DFT results

Crystal	Space group	System	Method	Mean atomic volume [A^3/atom]
Sn2SSe	R-3m	-1% biaxial strain in the (10-10) plane	TPSS	25.7
MgCdSe2	R3m	-	vdW-DF-cx	27.9
Ta3Hf4ZrSi8	Pmm2	-	PET-OMat-S (machine-learned potential)	17.2
SiGe7	P-43m	-	AM05	23.0
Zn2GeSiN4	Pc	-	PBE	11.1
RbLiTa2O6	Amm2	-	SevenNet-0 (machine-learned potential)	13.1
WReS2Se2	P-6m2	-0.8% biaxial strain parallel to (11-20)	PBE+D3(BJ)	17.8
Hf2Rh	I4/mcm	-	PBEsol	18.8